Compound  System  Method  Remark  Result
an O vacancy with added Cl near the interface of amorphous HfO2 on amorphous InGaZnO4  0.0 Å into the amorphous HfO2 from interface 1  r2SCAN  one site in one model; includes a wider rearrangement of the stack; a lower structure may be missing; not checked against measurements  Cl binding energy with EF at the valence band edge of a-InGaZnO4 (free-atom reference, positive = bound) 1.92 eV; chlorine binding energy (positive when bound, relative to the free atom) for a midgap Fermi level in amorphous InGaZnO4 2.68 eV; energy gain on capture of a free Cl atom (positive if bound), Fermi level at the a-InGaZnO4 conduction band minimum 3.43 eV
normal C–C bond with one extra Cl close to the SiO2/4H-SiC interface on the polar faces (model 4)  1.1 Å into the 4H-SiC from interface 1, the Si face, (0001), of 4H-SiC against SiO2  HSE06  one site in one model; the defect moves or rebonds away from this site; the passivant doesn't stay bonded at the defect; not checked against measurements  detachment energy of chlorine as a free atom, with the charge state staying at +1 2.15 eV; binding energy relative to an isolated Cl atom (positive if bound) with the Fermi level at the 4H-SiC valence band maximum 1.07 eV
Ga dangling bond with N_3 back-bonding and an added Cl, near the SiO2/GaN interface on the polar faces  0.6 Å into the GaN from interface 1, the Ga face, (0001), of GaN against SiO2  r2SCAN  one site in one model; the site was built around H, so may be tight; a lower structure may be missing; the passivant doesn't stay bonded at the defect; the defect moves or rebonds away from this site; not checked against measurements  detachment energy of chlorine as a free atom, with the charge state staying at 0 3.91 eV; detachment energy of chlorine as a free atom, with the charge state staying at -1 4.00 eV; binding energy of Cl in the p-type limit (EF at the GaN VBM, free-atom reference, positive if bound) 1.68 eV; binding energy relative to an isolated Cl atom with the Fermi level at midgap of GaN (positive = bound) 2.86 eV; energy cost of removing the bound Cl as a free atom with EF at the conduction band edge of GaN 3.91 eV
normal near-interface Si-Si bond with Cl introduced at the site in model 3 of the SiO2/Si(001) stack  1.6 Å into the Si from interface 1  HISS  one site in one model; the passivant doesn't stay bonded at the defect; the defect moves or rebonds away from this site; its depth differs with its charge; not checked against measurements  detachment energy of chlorine as a free atom, with the charge state staying at 0 1.48 eV; binding energy relative to an isolated Cl atom with the Fermi level at Si midgap (positive = bound) 1.48 eV